Q: What does SevenNet-l3i5 (machine-learned potential) give for trigonal BaIrSiO6 in #149?
A: The lowest optical phonon frequency at Γ (imaginary shown as negative) is 84.97 cm-1.

Q: What does HSEsol give for infinite-layer LaNiO2 (-2.4% equibiaxial strain in (001), other strain components zero) (remark: doubtful)?
A: The lowest optical phonon frequency at Γ (imaginary shown as negative) is -112.1 cm-1.

Q: What does PET-MAD-S 1.6 (machine-learned potential) give for orthorhombic In3Ga2AsSb4 in #44?
A: The lowest optical phonon frequency at Γ (imaginary shown as negative) is 36.96 cm-1, the average κ_L at 300 K is 10.90 W/mK and the average lattice thermal conductivity of the isotopically pure crystal at 300 K is 10.97 W/mK.

Q: What does MACE-MPA-0 (machine-learned potential) give for Sr2Li2SiGe in P4mm?
A: The lowest optical phonon frequency at Γ (imaginary shown as negative) is 78.70 cm-1.

Task: estimate the LDA+U result for cubic Ti3TaO in #221.
Answer: lowest optical phonon frequency at Γ (imaginary shown as negative) 189.3 cm-1

Task: estimate the PBEsol result for Sr2Li2HfSe5 in C2/m (-1.5% biaxial strain in the (001) plane).
Answer: lowest optical phonon frequency at Γ (imaginary shown as negative) 41.68 cm-1

Q: What does BLYP give for wurtzite GaP in P63mc (+1.5% biaxial strain in the (11-20) plane)?
A: The lowest optical phonon frequency at Γ (imaginary shown as negative) is 82.19 cm-1.

Q: What does PBEsol give for tetragonal ordered In0.25Al0.75P in #121?
A: The lowest optical phonon frequency at Γ (imaginary shown as negative) is 101.2 cm-1, the average κ_L at 300 K is 24.85 W/mK, the κ_L perpendicular to c at 300 K is 25.84 W/mK, the c-axis phonon thermal conductivity κ_ph at T = 300 K is 22.87 W/mK and the average lattice thermal conductivity of the isotopically pure crystal at 300 K is 24.91 W/mK.

Q: What does HSE06 give for YAlCO in R-3m?
A: The lowest optical phonon frequency at Γ (imaginary shown as negative) is 110.6 cm-1.

Task: estimate the MACE-MPA-0 (machine-learned potential) result for tetragonal TiPtCuZn in #119.
Answer: lowest optical phonon frequency at Γ (imaginary shown as negative) 93.41 cm-1

Task: estimate the GFN1-xTB (tight binding) result for Ga5AlP4As2 in P3m1 (+2% uniaxial strain along [11-20], other dimensions held).
Answer: lowest optical phonon frequency at Γ (imaginary shown as negative) 33.76 cm-1

Task: estimate the PET-OMat-S (machine-learned potential) result for hexagonal Hf4AgSnN2 in #187.
Answer: lowest optical phonon frequency at Γ (imaginary shown as negative) 43.06 cm-1

Task: estimate the r2SCAN+D3(BJ) result for monoclinic ZnN6 in #14 (under biaxial strain of +1.5% in the (100) plane).
Answer: lowest optical phonon frequency at Γ (imaginary shown as negative) 30.95 cm-1

Q: What does r2SCAN give for Ta5Mo2 in I4/mmm?
A: The lowest optical phonon frequency at Γ (imaginary shown as negative) is 45.70 cm-1.

Q: What does GAM give for cubic CrSn4 in #229 (at the lattice parameters of CrAl4)?
A: The lowest optical phonon frequency at Γ (imaginary shown as negative) is -97.39 cm-1.

Q: What does r2SCAN give for orthorhombic In6AsSb5 in #25?
A: The lowest optical phonon frequency at Γ (imaginary shown as negative) is 33.59 cm-1, the average κ_L at 300 K is 10.97 W/mK and the average lattice thermal conductivity of the isotopically pure crystal at 300 K is 11.01 W/mK.

Task: estimate the PBEsol result for C16 Zr2Ni.
Answer: lowest optical phonon frequency at Γ (imaginary shown as negative) 125.2 cm-1

Task: estimate the GAM result for tetragonal HfPt2Cu in #123.
Answer: lowest optical phonon frequency at Γ (imaginary shown as negative) 114.9 cm-1

Task: estimate the HSE06 result for orthorhombic Ca2RhNiZn in #44.
Answer: lowest optical phonon frequency at Γ (imaginary shown as negative) 106.8 cm-1

Task: estimate the PBEsol result for cubic ScCoPdIn in #216.
Answer: lowest optical phonon frequency at Γ (imaginary shown as negative) 140.3 cm-1

Task: estimate the PBEsol result for orthorhombic tantalum(V) oxide in #65 (under biaxial strain of +1.6% in the (010) plane) (remark: doubtful: two programs disagree under PBEsol).
Answer: lowest optical phonon frequency at Γ (imaginary shown as negative) -178.0 cm-1

Task: estimate the PBEsol result for Ge5SnS4Se2 in P-3m1.
Answer: lowest optical phonon frequency at Γ (imaginary shown as negative) -77.96 cm-1

Q: What does MACE-MPA-0 (machine-learned potential) give for trigonal BaSrCa2O2Se2 in #156?
A: The lowest optical phonon frequency at Γ (imaginary shown as negative) is 49.46 cm-1.

Q: What does r2SCAN give for SrCo2P2 in P3221?
A: The lowest optical phonon frequency at Γ (imaginary shown as negative) is 118.3 cm-1.

Task: estimate the PET-MAD-S 1.6+D3(BJ) (machine-learned potential) result for cubic Ba2TiSnO6 in #225.
Answer: lowest optical phonon frequency at Γ (imaginary shown as negative) 133.3 cm-1, average κ_L at 300 K 9.124 W/mK and average lattice thermal conductivity of the isotopically pure crystal at 300 K 9.214 W/mK

Q: What does SevenNet-0 (machine-learned potential) give for hexagonal Eu2Cu2SiGe in #187 (at the lattice parameters of Ca2Cu2SiGe)?
A: The lowest optical phonon frequency at Γ (imaginary shown as negative) is 65.28 cm-1.

Task: estimate the EAM (force field) result for orthorhombic NiAgCu3 in #44.
Answer: lowest optical phonon frequency at Γ (imaginary shown as negative) 85.52 cm-1

Task: estimate the HSE06 result for TaTiSi in I4/mmm.
Answer: lowest optical phonon frequency at Γ (imaginary shown as negative) 102.0 cm-1

Task: estimate the PET-MAD-S 1.6 (machine-learned potential) result for cubic Nb3Au in #223.
Answer: lowest optical phonon frequency at Γ (imaginary shown as negative) 47.38 cm-1

Task: estimate the rev-vdW-DF2 result for SrCaI4 in P2/m (+2% biaxial strain in the (100) plane).
Answer: lowest optical phonon frequency at Γ (imaginary shown as negative) 34.84 cm-1

Q: What does HSE06 give for orthorhombic V5Pd in #65 ([001] axis strained by -2.25%, remaining dimensions unchanged)?
A: The lowest optical phonon frequency at Γ (imaginary shown as negative) is 151.2 cm-1.

Task: estimate the PBEsol0 result for rhombohedral RbCrS2 in #160 (under biaxial strain of +2% in the (10-10) plane).
Answer: lowest optical phonon frequency at Γ (imaginary shown as negative) 79.29 cm-1